Computed values

1. O6 Ru1 Sr2 Ti1 (Fm$\bar{3}$m): r2SCAN density 5.812 g/cm³, mean distance to the nearest neighbour 2.113 Å, lattice constant a 7.831 Å, mean distance from Ti to its 6 nearest neighbours 1.947 Å, mean distance from Ru to its 6 nearest neighbours 1.969 Å